Rb5Np2Cl12 (P-1, triclinic); r²SCAN+U; theoretical band gap with spin-orbit coupling: 0.00 eV
Ca3Al2Sn4 (C2/m, monoclinic); r2SCAN meta-GGA; elastic constant (C46): 3.4 GPa